Compound; Space group; Functional; Result
Hf₂W₃Zn; No. 166; r²SCAN; magnetic moment 0.00 μB/atom
LaVF7; P21/c; r2SCAN+U+rVV10; formation energy -3.65 eV/atom